r²SCAN predicts that an O atom (bonded to 3 Ga; 2.67 Å from the defect) at an O vacancy (charge 0; the missing O was bonded to 3 Ga; nearest metals Ga at 1.3 Å, Ga at 1.8 Å, Ga at 1.9 Å, Ga at 3.2 Å and Ga at 3.4 Å) in a-Ga2O3 (remark: not checked against measurements; a learned potential made the glass; includes a lasting rearrangement of the glass; with the core hole its sign may differ) has an initial-state O 1s binding-energy shift (relative to its element's mean in the defect-free film) of -0.23 eV and an initial-state O 1s binding-energy shift (relative to the same atom without the defect) of -0.07 eV.
r²SCAN gives an O atom (bonded to 1 In, 1 Ga and 1 Zn; 3.66 Å from the defect) at interstitial H (charge -1; as a hydroxyl; nearest metals Ga at 2.3 Å, Zn at 2.4 Å, In at 2.6 Å, Zn at 2.9 Å and In at 3.0 Å) in underdense amorphous InGaZnO4 of density 4.75 g/cm³ (remark: not checked against measurements; a learned potential made the glass; metals trap two of the electrons, and in HSE06 such forms are almost never as stable as charge +1; without the cell's charged background, about 0.2 eV higher per unit of positive charge; with the core hole its sign may differ) an initial-state O 1s binding-energy shift (relative to its element's mean in the defect-free film) of -0.47 eV and an initial-state O 1s binding-energy shift (relative to the same atom without the defect) of -0.01 eV.
r²SCAN predicts that an O atom (bonded to 2 Ga and 1 Zn; 2.65 Å from the defect) at an O vacancy holding one H (charge -1; as H on metal; the missing O was bonded to 2 Ga and 1 Zn; nearest metals In at 1.8 Å, Zn at 2.1 Å, Ga at 2.7 Å, In at 3.0 Å and Ga at 3.1 Å) in amorphous In-Ga-Zn-O (In:Ga:Zn = 1:1:2) (remark: not checked against measurements; a learned potential made the glass; it may ionize in a larger cell; metals trap two of the electrons, and in HSE06 such forms are almost never as stable as charge +1; without the cell's charged background, about 0.2 eV higher per unit of positive charge; with the core hole its sign may differ) has an initial-state O 1s binding-energy shift (relative to its element's mean in the defect-free film) of -0.10 eV and an initial-state O 1s binding-energy shift (relative to the same atom without the defect) of 0.14 eV.
r²SCAN predicts that an O atom (bonded to 2 In and 1 Ga; 3.51 Å from the defect) at an O vacancy (charge +2; the missing O was bonded to 4 In; nearest metals In at 2.1 Å, In at 2.3 Å, In at 2.7 Å, In at 2.9 Å and In at 3.2 Å) in amorphous In-Ga-Zn-O (In:Ga:Zn = 10:1:1) (remark: not checked against measurements; a learned potential made the glass; without the cell's charged background, about 0.2 eV higher per unit of positive charge; with the core hole its sign may differ) has an initial-state O 1s binding-energy shift (relative to its element's mean in the defect-free film) of -0.21 eV and an initial-state O 1s binding-energy shift (relative to the same atom without the defect) of -0.19 eV.